Crystal; System; Functional; Remark; Density of states at the Fermi level in cation plane 13 [per eV per cation]; Density of states at the Fermi level in cation plane 14 [per eV per cation]; Density of states at the Fermi level in cation plane 15 [per eV per cation]; Density of states at the Fermi level in cation plane 16 [per eV per cation]; Density of states at the Fermi level in cation plane 17 [per eV per cation]
short-circuited V/BaTiO₃/V heterostructure (tetragonal P4mm film, all layers (001)-oriented); 17 cation planes thick, ending in BaO, bcc V strained to fit the film, started as one domain, polarity named as it started, planes counted from the interface that the polarization points away from; r²SCAN+rVV10; "not checked against measurements; the electrode is strained by up to 5.9%; the film split into two opposed domains, so its polarization and field are only means"; 0.011; 0.74; 0.0081; 0.58; 0.033